First-principles data

## hexagonal TaNiCu [No. 187], (11-20) facet, film thickness 4.1 Å
DFT (r2SCAN) results
γ_surf: 2.33 J/m2

## monoclinic Ga4N3As [No. 8], (010) facet, film thickness 8.4 Å
r2SCAN+SOC results
remark: doubtful: it includes the strain energy of another functional's geometry
γ_surf: 0.60 J/m2

## cubic PdTl2F6 [No. 225], (110) facet, film thickness 12.1 Å
HSE03 results
remark: doubtful: it includes the strain energy of another functional's geometry
γ_surf: 0.10 J/m2

## trigonal MgBeSe2 [No. 156], (11-20) facet, film thickness 11.6 Å
DFT (r2SCAN) results
γ_surf: 0.31 J/m2

## orthorhombic Sr3Cu2Ge3 [No. 63], (010) facet, film thickness 11.4 Å
DFT (r2SCAN) results
γ_surf: 0.77 J/m2

## Cr2Al [P-3m1], (10-10) surface, 14.1 Å film
MS-PBEl results
remark: doubtful: it includes the strain energy of another functional's geometry
γ_surf: 3.40 J/m2

## tetragonal YCu4As2 [No. 136], (100) facet, film thickness 11.0 Å
PET-OMAD-S (machine-learned potential) results
γ_surf: 1.14 J/m2

## hexagonal NbAuSe2 [No. 194], (11-20) facet, film thickness 8.5 Å
vdW-DF3-opt2 results
remark: doubtful: it includes the strain energy of another functional's geometry
γ_surf: 1.08 J/m2